Sr₂FeNbO₆ (strontium iron niobate) in P2₁/c, #14 by PET-OMat-S (machine-learned potential) (remark: not the ground state; doubtful) → cell volume per atom 12.5 A^3/atom
Ti3PdPt2In3 in P-6 by BEEF-vdW → formation enthalpy -0.45 eV per atom
TiRhCo₄ in F4̄3m, #216 by optPBE-vdW (remark: doubtful) → density of states within about 0.4 eV of the Fermi energy 1.326 states/eV per atom, spin polarization near EF -59.96 %, maximum spin magnetic moment on a single atom 1.530 μB
Hf3Zr3GaBi2 in P-62m by AM05 → formation enthalpy -0.44 eV per atom
EuHBr (europium hydride bromide) in P4/nmm, #129, Se on the Br site (Se_Br), 1 in 8 by SevenNet-l3i5 (machine-learned potential) → substitution energy E_sub 0.39 eV
orthorhombic LuGaO₃, (100) surface, 5.5 Å film by GGA-PBEsol → theoretical minimum direct band gap 2.452 eV
Zr3As2, (001) film, about 10 Å thick, with Hf for the outermost Zr by GGA-PBEsol → work function Φ 4.06 eV
In₅PAs₃Sb in Imm2, #44, (100) surface, 8.7 Å film by GGA-PBEsol → theoretical band gap 0.68 eV
ramsdellite-type titanium dioxide, H on the O site (H_O) (site 2 of 2), 1 in 16 by PBEsol+SOC → total spin magnetic moment of the cell 0.998 μB, maximum spin magnetic moment on a single atom 0.326 μB, largest absolute orbital contribution to an atom's magnetic moment 0.006 μB
In₄GeS₃ in I4/mmm, #139, (100) surface, 5.6 Å film by HSE (remark: doubtful) → work function Φ 4.45 eV
Mg₆Ir₂Ag in P3̄m1, #164, (112̄0) surface, 6.8 Å film by DFT-LDA → work function Φ 3.64 eV
Ti4Nb4Mo4CoCu3 in P-43m by HSE → density of states within about 0.4 eV of the Fermi energy 0.632 states/eV per atom, spin polarization near EF 7.77 %, maximum spin magnetic moment on a single atom 1.771 μB